We ran r2SCAN+rVV10 on a single Ag adatom on Cu(100) under 3% of biaxial tension (remark: not checked against measurements) and found that its lowest-barrier direction's hop activation energy is 0.485 eV and its exchange diffusion barrier with a surface atom is 0.821 eV. When a single Zn adatom on Si(111), with one Cl on each top Si atom is calculated with r2SCAN+rVV10 (remark: this method missed its lab check on barriers; a barrier under about 0.01 eV isn't resolved), the lowest-barrier direction's hop activation energy is 0.009 eV. We ran r2SCAN+rVV10 on an adsorbed Ti monomer on Pt(111) stretched biaxially by 3% (remark: not checked against measurements; the slab's magnetism may be an artefact) and found that its lowest-barrier direction's hop activation energy is 0.405 eV and its exchange diffusion barrier with a surface atom is 0.739 eV. When one Ga atom adsorbed on a monolayer of h-BN is calculated with DFT (PBEsol) (remark: the same calculation in r2SCAN+rVV10 missed its lab check on barriers), the lowest-barrier direction's hop activation energy is 0.029 eV. When an adsorbed Al monomer on Ag(111) stretched biaxially by 1.5% is calculated with RPBE (remark: not checked against measurements), the lowest-barrier direction's hop activation energy is 0.033 eV and the exchange diffusion barrier with a surface atom is 0.325 eV. When a single Hf adatom on Mg(0001) is calculated with RPBE (remark: the same calculation in r2SCAN+rVV10 missed its lab check on barriers; the adatom is partly embedded, or the surface buckles under it), the lowest-barrier direction's hop activation energy is 0.071 eV. We ran r2SCAN+rVV10 on an adsorbed Ti monomer on compressively strained Ta(110) (3%, biaxial) (remark: not checked against measurements; functionals disagree on its spin) and found that its lowest-barrier direction's hop activation energy is 0.111 eV. We ran rev-vdW-DF2 on a single Ir adatom on graphene with its in-plane lattice constant expanded by 1.5% in both directions (remark: the same calculation in r2SCAN+rVV10 missed its lab check on barriers) and found that its lowest-barrier direction's hop activation energy is 0.015 eV. We ran RPBE on a single Nb adatom on clean RuAl(110) (remark: the same calculation in r2SCAN+rVV10 missed its lab check on barriers) and found that its lowest-barrier direction's hop activation energy is 1.332 eV. When a single Fe adatom on Ir(100) is calculated with DFT (PBEsol) (remark: the same calculation in r2SCAN+rVV10 missed its lab check on barriers), the lowest-barrier direction's hop activation energy is 1.045 eV and the exchange diffusion barrier with a surface atom is 1.500 eV. We ran HSE06//r2SCAN+rVV10 on an adsorbed Mn monomer on ML 1T-HfSe₂ (remark: the same calculation in r2SCAN+rVV10 missed its lab check on barriers; the program warned about an electronic state; may depend on the cell and k-mesh) and found that its lowest-barrier direction's hop activation energy is 0.476 eV. We ran RPBE on a single Pb adatom on Au(100) (remark: the same calculation in r2SCAN+rVV10 missed its lab check on barriers) and found that its lowest-barrier direction's hop activation energy is 0.507 eV and its exchange diffusion barrier with a surface atom is 0.249 eV. When an individual Ge adatom on the TiN(111) slab whose next-layer N sites are saturated with adsorbed NH is calculated with rev-vdW-DF2 (remark: the same calculation in r2SCAN+rVV10 missed its lab check on barriers; an idealized termination), the lowest-barrier direction's hop activation energy is 0.550 eV. We ran rev-vdW-DF2 on an adsorbed Cr monomer on ML 1T-HfS₂ (remark: the same calculation in r2SCAN+rVV10 missed its lab check on barriers; a closer site of lower spin may have been missed) and found that its lowest-barrier direction's hop activation energy is 0.644 eV. We ran RPBE on an adsorbed Ag monomer on Ti(0001) stretched biaxially by 3% (remark: not checked against measurements) and found that its lowest-barrier direction's hop activation energy is 0.043 eV. When P_1 on Fe(100) is calculated with RPBE (remark: the same calculation in r2SCAN+rVV10 missed its lab check on barriers), the lowest-barrier direction's hop activation energy is 1.161 eV. When Mg_1 on Ru(101̄0) is calculated with DFT (PBEsol) (remark: the same calculation in r2SCAN+rVV10 missed its lab check on barriers), the lowest-barrier direction's hop activation energy is 0.119 eV and the hopping diffusion barrier along the second easiest direction is 0.767 eV. We ran r2SCAN+rVV10 on a single Co adatom on Mo(110) with Ta in a quarter of its top layer (remark: not checked against measurements; functionals disagree on its spin; the added element's arrangement is assumed) and found that its lowest-barrier direction's hop activation energy is 0.557 eV. When a single Pt adatom on monolayer MoS2 under 1.5% of biaxial tension is calculated with rev-vdW-DF2 (remark: the same calculation in r2SCAN+rVV10 missed its lab check on barriers), the lowest-barrier direction's hop activation energy is 0.629 eV. We ran r2SCAN+rVV10 on W adatom (single) on W(110), top layer W_3Zr in composition (remark: not checked against measurements; the added element's arrangement is assumed) and found that its lowest-barrier direction's hop activation energy is 2.528 eV. We ran RPBE on Na_1 on Ni(100) (remark: the same calculation in r2SCAN+rVV10 missed its lab check on barriers) and found that its lowest-barrier direction's hop activation energy is 0.073 eV. When a single Sb adatom on Rh(110) is calculated with RPBE (remark: the same calculation in r2SCAN+rVV10 missed its lab check on barriers), the lowest-barrier direction's hop activation energy is 0.526 eV, the hopping diffusion barrier along the second easiest direction is 1.254 eV and the exchange diffusion barrier with a surface atom is 0.982 eV. When a single Zn adatom on bare TaC(100) is calculated with r2SCAN+rVV10 (remark: this method missed its lab check on barriers), the lowest-barrier direction's hop activation energy is 0.018 eV. When a single Nb adatom on Nb(100) is calculated with DFT (PBEsol) (remark: the same calculation in r2SCAN+rVV10 missed its lab check on barriers), the lowest-barrier direction's hop activation energy is 0.876 eV.